wolframite-type zinc tungsten oxide, hydrogen interstitial (Hᵢ) / r²SCAN with HSE06 band edges (remark: further charges may be stable) / transition level above valence band (+1/0): 3.92 eV / transition level below conduction band (+1/0): 0.47 eV